At the DFT-r2SCAN level, the bismuth mercury oxide BiHgO<sub>3</sub> [R3] shows a D<sub>calc</sub> of 10.17 g/cc, a ΔE vs. competing phases of 83 meV per atom and a cohesive energy (E<sub>coh</sub>) of 2.99 eV atom⁻¹.
According to r2SCAN+U, BaSrNiWO6 [F-43m] has a D<sub>calc</sub> of 7.32 g/cc and a ΔE vs. competing phases of 11 meV per atom.